Crystal  Space group  Functional  Holes' distance to the next band at their edge [eV]
Mg₂GaPN₄  Pmn2₁, no. 31  a calculation of effective masses (r²SCAN on HSE06's structure, without spin-orbit coupling)  0.55
elpasolite Cs₂AgBiCl₆  -  DFT-r2SCAN  0.73